DFT results

Within HSE, In2Ga3P2As3 (Cm, monoclinic) is found to have a calculated widest gap near the Fermi level of 0.950 eV and a calculated gap between filled and empty levels of 0.950 eV.
The (100) surface of BaCaLa (P4/nmm) (9.8 Å film) was studied in r2SCAN+SOC, where its surface energy equals 0.54 J/m2.
A S-for-C substitution (SC) (next to 3 Hf and 3 Zr) in Hf4Zr3C2N5 (Cm, monoclinic) (1/6 substitution) was studied in HSE (remark: doubtful: it includes the strain energy of another functional's geometry), where its substitution energy equals 0.20 eV.
A neutral Y monovacancy (VY) (next to 6 Se) in Y2Tl2SSe3 (P3m1, trigonal) (32 atoms per supercell) was studied in GGA-PBEsol (remark: doubtful), where its net spin moment of the cell equals 0.103 μB and its largest spin moment on one atom equals 0.015 μB.
Within r²SCAN, a sheet of FeWO4Cl (P4/nmm) (2 layers) (remark: not the ground state) is found to have a largest spin moment on one atom of 4.068 μB.
Y6Cu6InGe2 (C2/m, monoclinic) was studied in GGA-PBEsol, where its density of states within about 0.4 eV of the Fermi level equals 0.644 states/eV per atom and its energy of mixing from Y2Cu2Ge and Y2Cu2In in the Cmmm structure equals 3.307 meV/atom.
ScPtCu (I4mm, tetragonal) was studied in PET-OMat-S (machine-learned potential), where its volume equals 16.2 Å³/atom.
Within HISS+SOC, the (010) surface of GaAl2Sb3 (Cc) (6.5 Å film) is found to have a calculated smallest direct gap of 0.861 eV.